Compound	Symmetry	Case	Method	Remark	Result
α-plumbic oxide	-	Co-on-Pb substitution, site fraction 1/8	r²SCANh	-	total spin moment per cell 5 μ_B; maximum atom-resolved spin moment 3.243 μ_B
RuPdGeSi	Pmn21	(010) surface plane, 11.3 Å thin film	DFT (r2SCAN)	-	average distance from each atom to its closest neighbor 2.453 angstrom; film thickness measured between the outermost atomic centers 10.55 angstrom; minimum distance between any two atoms 2.420 angstrom
ordered Ge2.5Si4.5C	Pmm2	Ga-on-Ge substitution (next to 1 C), site fraction 1/20	GFN1-xTB (tight binding)	-	average DOS within approximately ±0.4 eV of the Fermi level 0.141 states/eV per atom
La5InTe4	I4/m	neutral vacant La site (next to 1 In and 5 Te), supercell of 30 atoms	optB88-vdW	-	average DOS within approximately ±0.4 eV of the Fermi level 0.484 states/eV per atom
PuOs2Si2	I4/mmm	(100) surface plane, 4.1 Å thin film	DFT (LDA)	-	average DOS within approximately ±0.2 eV of the Fermi level 2.061 states/eV per atom; near-E_F spin polarization 58.18 %
ordered Ge0.125Si0.875	R-3m	As-on-Ge substitution, +0.8% (0001) biaxial strain ({111} of the parent cubic lattice), 14.3% As-doped	r²SCAN+D3(BJ)	-	average DOS within approximately ±0.4 eV of the Fermi level 0.432 states/eV per atom
W2TiVO8	Pmm2	-	DFT-PBEsol	-	average DOS within approximately ±0.4 eV of the Fermi level 0.538 states/eV per atom; near-E_F spin polarization 2.38 %; maximum atom-resolved spin moment 1.318 μ_B
Ba3Rh	Cmcm	-	DFT (r2SCAN)	-	average DOS within approximately ±0.2 eV of the Fermi level 0.924 states/eV per atom
Ba2Ta2O7	Cmcm	-	HISS	-	computed largest eigenvalue gap in the neighborhood of the Fermi level 5.062 eV; computed energy gap between occupied and unoccupied states 5.062 eV
YbAuIn2	Cmcm	(001) surface plane, 11.3 Å thin film	DFT-PBEsol	doubtful	average DOS within approximately ±0.2 eV of the Fermi level 1.457 states/eV per atom
AlCu	-	(010) surface slab, film thickness ~8 Å, plane indexed on the ordered lattice, Ti replacing the outermost Al atoms	optB86b-vdW	-	computed band gap 0.0 eV
PtSn2Nb2S10	Cm	2D sheet, 1L nanosheet	rVV10	-	cleaving energy 0.4 J/m2
MgMnSi	P4/nmm	neutral vacant Si site, pure-element reservoirs, 24-atom supercell	DFT-PBEsol	-	formation energy E_f 2.8 eV
ordered Cs2SnBr1.5Cl0.5I2	C2/m	-	PET-OMAD-S+D3(BJ) (machine-learned potential)	-	incompressibility 17 GPa
FeCo7	Fm-3m	Mn-on-Fe substitution, site fraction 1/4	DFT-PBEsol	doubtful	total spin moment per cell 54.2 μ_B
Bi2Si3O9	P63/m	-	M05	-	computed largest eigenvalue gap in the neighborhood of the Fermi level 6.037 eV; computed energy gap between occupied and unoccupied states 6.037 eV
Mg3Hf2TiN6	C2/m	-	hybrid DFT (HSE06)	-	formation energy -1.5 eV atom⁻¹
ordered InGaS2.5Se0.5	C2	(100) surface plane, 13.9 Å thin film	r²SCAN+SOC	doubtful: it includes the strain energy of another functional's geometry	surface formation energy 0.2 J/m2
Fe4ZnGa	C2/m	(110) surface plane, 3.5 Å thin film	DFT (r2SCAN)	-	average distance from each atom to its closest neighbor 2.331 angstrom; film thickness measured between the outermost atomic centers 2.175 angstrom; minimum distance between any two atoms 2.235 angstrom
Ba3HfZr2P6	C2/m	-	DFT (LDA)	-	average DOS within approximately ±0.4 eV of the Fermi level 0.236 states/eV per atom
TiNi5Cu2	I4/mmm	-	DFT (r2SCAN)	-	cell volume per atom 11 Å3/atom
SrAgBi	P4/nmm	(001) surface, 22.5 Å film	hybrid DFT (HSE06)	-	electron work function 2.6 eV
Pt6Ni5Si	C2/m	Ag substituting for Ni (site 3 of 3), 1 in 15	DFT-PBEsol	-	near-E_F spin polarization -32.72 %; maximum atom-resolved spin moment 0.698 μ_B
ordered Na0.75Li0.25BeSb	I4mm	-	hybrid DFT (HSE06)	-	computed band gap 1.2 eV
NbWV2S8	Imm2	P-on-S substitution (site 2 of 4), site fraction 1/16	DFT (LDA)	doubtful: it includes the strain energy of another functional's geometry	substitutional energy 1.4 eV
LiFeCl4	I-4	(100) surface, 11.1 Å film	HSE03	-	computed band gap 3.0 eV
TaAlN2	P3m1	(11-20) surface plane, 6.2 Å thin film	hybrid DFT (HSE06)	doubtful: it includes the strain energy of another functional's geometry	surface formation energy 1.1 J/m2
EuRh2Ge2	I4/mmm	(100) surface, 6.2 Å film	HSEsol	doubtful: it includes the strain energy of another functional's geometry	surface formation energy 1.6 J/m2
Sr2Bi2O5	Pnma	Ti-on-Bi substitution (site 2 of 2), site fraction 1/8	DFT (r2SCAN)	-	length of lattice vector a 14.32 angstrom; b lattice parameter 6.168 angstrom; c 7.644 angstrom; average distance from the dopant site to its 3 nearest neighbors 1.807 angstrom; relative change in volume per atom -1.059 %
ordered Ge0.6Si0.4	C2/c	Ga-on-Ge substitution (site 1 of 3), site fraction 1/18	vdW-DF3-opt2	doubtful: it includes the strain energy of another functional's geometry	substitutional energy 0.4 eV
PtS2	P63mc	sheet, 4 layers	r²SCAN+D3(BJ)	-	absorbed-to-incident intensity ratio I_abs/I_0 at 589 nm (free-standing film) 24.92 %; absorbed-to-incident intensity ratio I_abs/I_0 at 193 nm (free-standing film) 14.22 %
AuSn2Sb	R-3m	-	DFT-PBEsol	-	average DOS within approximately ±0.2 eV of the Fermi level 0.435 states/eV per atom; average Fermi velocity 9.722 10⁵ m/s